Computed values

| formula | space group | system | theory | remark | result |
|---|---|---|---|---|---|
| α-niobium dioxide | - | arsenic atom occupying an oxygen lattice site, Wyckoff position 16f, coordinated by 3 Nb at 2.08 Å on average | HSE06 | this charge state isn't settled | shortest As–Nb separation, defect charge +1 2.42 angstrom; As off-site displacement, q = +1 0.61 angstrom; shortest As–Nb separation, defect charge -1 2.48 angstrom; As off-site displacement, q = -1 0.64 angstrom |
| dinickel silicide (Ni2Si) | Pnma | slip along [010] on the (001) plane, interplanar spacing at the slip plane 0.61 Å, lattice parameters b < a < c | RPBE on r2SCAN geometries | not checked against measurements | unstable stacking fault energy γ_usf with relaxation only normal to the slip plane 1444 mJ/m² |
| monoclinic hafnia | - | nitrogen at an interstitial site neighboring hydrogen at an interstitial site, total spin moment of 0 μB in the +2 charge state and 1 μB in the +1 charge state, with a metastable structure in the +2 charge state | r2SCAN | a lower electronic state was found; one charge is never the lowest (negative U); one vibration describes it poorly; from an extrapolated curve; such values missed their lab check | S_HR in charge state +1, from the geometry of charge state +2 140 |
| O vacancy close to the interface between SiO2 and the underlying Si3N4 | - | layer: amorphous SiO2, distance from interface 1: 0.4 Å, bonded atoms: 2 Si, Fermi level: VBM of a-Si3N4, reference: O2 molecules | HISS | one site in one model; not converged with the cell's size; not checked against measurements | formation energy for a defect charge of +2 5.14 eV |